Compound & Symmetry & Case & Method & Result \\
\hline
Cu2PbSrP2 & No. 164 & at the lattice parameters of SrPbCu2As2 & MS2 & electronic density of states near the Fermi level (within about 0.2 eV) 0.189 states/eV per atom \\
Zn2LaMg2 & No. 139 & (110) plane strained biaxially by -2% & vdW-DF2 & electronic density of states near the Fermi level (within about 0.2 eV) 0.916 states/eV per atom; E_strain 5.436 meV/atom; average in-plane stress (tensile positive) -1.720 GPa \\
C15 Laves phase BaPd2 & Fd-3m & - & DFT (r2SCAN) & electronic density of states near the Fermi level (within about 0.2 eV) 0.257 states/eV per atom; free-carrier plasma energy averaged over all directions 1.970 eV; direction-averaged ρλ 56.78 10⁻¹⁶ Ω m² \\
ordered MoSe0.5Te1.5 & No. 6 & - & r²SCAN+D3(BJ) & electronic density of states near the Fermi level (within about 0.2 eV) 0.244 states/eV per atom \\
RhPdCuAl & F-43m & at 12 GPa & optB88-vdW & electronic density of states near the Fermi level (within about 0.2 eV) 0.249 states/eV per atom; Fermi velocity averaged over the Fermi surface 6.905 10⁵ m/s \\
W5Ta & No. 65 & - & DFT (PBEsol) & electronic density of states near the Fermi level (within about 0.2 eV) 0.369 states/eV per atom; G_Hill 142.4 GPa; Hill Young's modulus EH 369.5 GPa; free-carrier plasma energy averaged over all directions 6.868 eV; direction-averaged ρλ 9.706 10⁻¹⁶ Ω m²; Poisson's ratio (Hill) 0.298 \\
Mg3Ba2Ge & No. 166 & - & OFR2 & electronic density of states near the Fermi level (within about 0.2 eV) 0.691 states/eV per atom \\
FeP & No. 63 & - & AM05 & electronic density of states near the Fermi level (within about 0.2 eV) 0.633 states/eV per atom; Fermi velocity averaged over the Fermi surface 3.496 10⁵ m/s \\
GeSi3 & R-3 & - & SCAN & electronic density of states near the Fermi level (within about 0.2 eV) 0.066 states/eV per atom \\
InLa2Ge & No. 38 & - & hybrid DFT (HSE06) & electronic density of states near the Fermi level (within about 0.2 eV) 0.802 states/eV per atom; Fermi velocity averaged over the Fermi surface 2.799 10⁵ m/s \\
RuSi2 & No. 225 & - & DFT (PBEsol) & electronic density of states near the Fermi level (within about 0.2 eV) 0.740 states/eV per atom; Fermi velocity averaged over the Fermi surface 5.622 10⁵ m/s \\
AuPdZr4 & No. 65 & - & hybrid DFT (HSE06) & electronic density of states near the Fermi level (within about 0.2 eV) 0.417 states/eV per atom; G_Hill 54.04 GPa; Hill Young's modulus EH 142.2 GPa; Poisson's ratio (Hill) 0.316; polycrystalline longitudinal elastic wave velocity vl 4.723 km s⁻¹; transverse sound velocity vt of the polycrystalline aggregate 2.452 km s⁻¹ \\
Pd4ScHfMg2Sr2 & No. 21 & - & HISS+SOC & electronic density of states near the Fermi level (within about 0.2 eV) 0.467 states/eV per atom \\
Al4NbZr & No. 216 & (001) plane strained biaxially by -0.5% & MS0 & electronic density of states near the Fermi level (within about 0.2 eV) 0.356 states/eV per atom; E_strain 0.839 meV/atom; average in-plane stress (tensile positive) -1.513 GPa \\
ordered YTe0.5Se1.5 & No. 115 & - & DFT (LDA) & electronic density of states near the Fermi level (within about 0.2 eV) 0.159 states/eV per atom \\
Nb3Ru & Fm-3m & at 5 GPa & SCAN & electronic density of states near the Fermi level (within about 0.2 eV) 0.544 states/eV per atom; Fermi velocity averaged over the Fermi surface 5.665 10⁵ m/s \\